Q: What does AMSET (on r2SCAN's bands) give for BeZn3Te4 in P-43m, no. 215?
A: The μ_e in the photodiode is 167.3 cm2/V·s and the mobility μ_p of holes in the photodiode material is 91.4 cm2/V·s.

Task: estimate the AMSET (on HSE06's bands) result for 2H-WSe2 in P63/mmc.
Answer: μ_e in the photodiode 2325.9 cm2/V·s and mobility μ_p of holes in the photodiode material 1170.3 cm2/V·s

Q: What does AMSET (on r2SCAN's bands) give for diindium pentatelluride(I) in Cc, no. 9?
A: The μ_e in the photodiode is 61.7 cm2/V·s and the mobility μ_p of holes in the photodiode material is 25.0 cm2/V·s.

Task: estimate the AMSET (on r2SCAN's bands) result for BaZn2B2O6 in P212121, no. 19.
Answer: μ_e in the photodiode 15.6 cm2/V·s and mobility μ_p of holes in the photodiode material 0.1 cm2/V·s

Q: What does AMSET (on r2SCAN's bands) give for Ru2ThP2 in Pnma, no. 62?
A: The μ_e in the photodiode is 23.4 cm2/V·s and the mobility μ_p of holes in the photodiode material is 81.2 cm2/V·s.

Q: What does AMSET (on HSE06's bands) give for ZnAg2GeTe4 in I-4, no. 82?
A: The μ_e in the photodiode is 1848.3 cm2/V·s and the mobility μ_p of holes in the photodiode material is 237.4 cm2/V·s.

Q: What does AMSET (on r2SCAN's bands) give for Al2Se2S in Imm2, no. 44?
A: The μ_e in the photodiode is 86.3 cm2/V·s and the mobility μ_p of holes in the photodiode material is 13.3 cm2/V·s.

Q: What does AMSET (on r2SCAN's bands) give for B8 barium oxide?
A: The μ_e in the photodiode is 32.5 cm2/V·s and the mobility μ_p of holes in the photodiode material is 9.1 cm2/V·s.

Task: estimate the AMSET (on r2SCAN's bands) result for HfZnN2 in P3m1, no. 156.
Answer: μ_e in the photodiode 45.7 cm2/V·s and mobility μ_p of holes in the photodiode material 111.9 cm2/V·s

Task: estimate the AMSET (on r2SCAN's bands) result for SiSe2 (silicon diselenide) in P21/c, no. 14.
Answer: μ_e in the photodiode 51.5 cm2/V·s and mobility μ_p of holes in the photodiode material 11.0 cm2/V·s

Task: estimate the AMSET (on HSE06's bands) result for Sn3BaS4 in Pm, no. 6.
Answer: μ_e in the photodiode 60.6 cm2/V·s and mobility μ_p of holes in the photodiode material 46.6 cm2/V·s

Task: estimate the AMSET (on r2SCAN's bands) result for layered monoclinic germanium disulfide.
Answer: μ_e in the photodiode 21.1 cm2/V·s and mobility μ_p of holes in the photodiode material 4.2 cm2/V·s